[DFT-r2SCAN] ThPa2O6 (space group P-3m1, #164): position of the reflectivity dip = 560 nm, reflectance at the dip = 5 %
[r2SCAN+rVV10] Sr2YSe3 (space group P-3m1): position of the reflectivity dip = 590 nm, reflectance at the dip = 4 %
[DFT-r2SCAN] Mg3NiIr2In3 (space group P-62m, #189): position of the reflectivity dip = 440 nm, reflectance at the dip = 46 %
[DFT-r2SCAN] Sr2PtSn3 (space group Fmmm, #69): position of the reflectivity dip = 420 nm, reflectance at the dip = 42 %
[DFT-r2SCAN] Pd3Te2 (space group R32, #155): position of the reflectivity dip = 620 nm, reflectance at the dip = 55 %
[DFT-r2SCAN] LaIr3AuB (space group P6/mmm): position of the reflectivity dip = 520 nm, reflectance at the dip = 44 %
[DFT-r2SCAN] Pt2GaSn (space group P-6m2, #187): position of the reflectivity dip = 480 nm, reflectance at the dip = 45 %
[DFT-r2SCAN] ordered CaNi2Sn0.5Si0.5 (space group P-3m1, #164): position of the reflectivity dip = 550 nm, reflectance at the dip = 43 %
[DFT-r2SCAN] Hf3ZrAu2 (space group P4mm): position of the reflectivity dip = 480 nm, reflectance at the dip = 50 %
[DFT-r2SCAN] Ra5Al5Pb (space group P-6m2): position of the reflectivity dip = 430 nm, reflectance at the dip = 51 %
[DFT-r2SCAN] ordered NiGa0.75Al0.25 (space group R3, #146): position of the reflectivity dip = 670 nm, reflectance at the dip = 49 %
[DFT-r2SCAN] La2Cu6P5 (space group I4/mmm, #139): position of the reflectivity dip = 580 nm, reflectance at the dip = 38 %